DFT results

formula	space group	system	measured	method	remark	result
HfNbCN	R3m	Ta on the Nb site, 1 of 7 replaced	-	PBEsol	-	a-axis length 3.162 angstrom; c lattice constant 15.59 angstrom; mean dopant–neighbour distance over the 6 closest atoms 2.212 angstrom; relative variation of the volume per atom -0.011 %
Li₂TaNbO₆ (lithium tantalum niobium oxide)	R-3	-	-	PBE	doubtful: the cell and its end members may not have kept one structure	mixing enthalpy with respect to R-3c LiNbO₃ and R-3c LiTaO₃ -1.459 meV atom⁻¹
HgZn₂SeTe₂ (100)	Imm2	6.4 Å thin film	-	PBE	doubtful: it includes the strain energy of another functional's geometry	surface energy 0.26 J/m^2
BeSiCTe	R3m	sheet, 1-layer slab	-	LDA	-	theoretical band gap 0.00 eV
intermetallic PtNiAl₃	P3m1	-	-	r²SCAN	-	a-axis length 4.109 angstrom; c lattice constant 5.049 angstrom
hexagonal diamond silicon (11-20)	P6₃/mmc	5.7 Å thick hydrogen-passivated film	bulk Si (diamond, Fd-3m): smallest direct gap 3.4 eV (approximate)	PBE	-	theoretical direct band gap 2.349 eV
RbNaS₃ (rubidium sodium sulfide)	Cmc2₁	-	-	PBEsol	doubtful	V/N 26.9 Å³ per atom
MgHgZn₃S₅ (magnesium mercury zinc sulfide)	R3m	(11-20)-oriented surface, 7.8 Å thin film	-	PET-OMAD-S (machine-learned potential)	-	surface energy 0.41 J/m^2
CdSnMoO6	P312	-	-	HSE06@PBE	-	theoretical direct band gap 3.839 eV
intermetallic RhCo (11-20)	P-6m2	8.0 Å thin film	-	PBE	-	surface energy 2.33 J/m^2
Y2TaNbO8	C2	-	-	LDA	-	theoretical largest energy gap near the Fermi level 3.657 eV; theoretical E_LUMO − E_HOMO 3.657 eV
AlIn₄GaN₆ (aluminum indium gallium nitride)	Cm	-	-	PET-MAD-S 1.6 (machine-learned potential)	-	longitudinal sound velocity v_l (polycrystalline) 6.310 km s⁻¹; transverse elastic wave velocity in the polycrystal 3.386 km s⁻¹; elastic-constant Debye temperature T_D 469.4 K
Cs₂PbO₃ (cesium lead oxide)	Cmc2₁	Sb on the Pb site, 1 of 6 replaced	-	vdW-DF2	doubtful: it includes the strain energy of another functional's geometry	ΔE_sub -1.26 eV
TiNbSi₄ (titanium niobium silicide)	C2	Hf on the Ti site, 1 of 5 replaced	-	PBEsol	-	ΔE_sub 0.25 eV
In4Ga4P2SbAs5	Fmm2	-	-	PET-OMat-S (machine-learned potential)	-	heat of formation -0.24 eV/atom
SnSi₃Ge₄	P3m1	Bi on the Ge site (site 3 of 4), 1 of 16 replaced	-	PBEsol	-	near-Fermi-level density of states (DOS, window half-width ≈ 0.4 eV) 0.132 states/eV per atom
zinc-blende aluminium phosphide	-	Zn on the Al site, 1 of 27 replaced	-	PBEsol	doubtful	total magnetic moment per cell 0.000 μ_B; maximum local spin moment 0.000 μ_B
PdAuSn8	-	(010) film, about 12 Å thick (on the ordered crystal's own axes), with In for the outermost Sn	-	rev-vdW-DF2	-	vacuum work function 4.17 eV
VS₂O₈	R3	-	-	HSE06	doubtful	theoretical largest energy gap near the Fermi level 1.534 eV
ZrSnS4	-	(110) film, about 8 Å thick ({100} on the underlying cubic axes), with Se for the outermost S	-	PBEsol	-	mean distance to the closest neighbouring atom 2.456 angstrom; out-of-plane distance between the outermost atoms 6.208 angstrom; nearest-neighbor distance between a substituted site and the rest of the film 2.513 angstrom
Hf2ZrTiO8	Pm	-	-	PBEsol	-	a-axis length 5.326 angstrom; lattice parameter b 3.394 angstrom; c lattice constant 7.575 angstrom; ρ 7.817 g/cm³; mean distance to the closest neighbouring atom 2.020 angstrom; conventional unit cell angle β 104.5 °
Cu₂PBr (11-20)	R3m	5.5 Å thin film	-	PBE	doubtful: the cells may differ in a second way, such as a distortion that only some of them made, so their differences needn't come from the stated change	vacuum work function 4.88 eV
alpha-gallia (0001)	-	4.5 Å thin film	-	SevenNet-0+D3(BJ) (machine-learned potential)	-	surface energy 1.26 J/m^2
DyTaO4	P2/c	-	-	PBEsol+U	not the ground state	net magnetization 0.83 Bohr magnetons per atom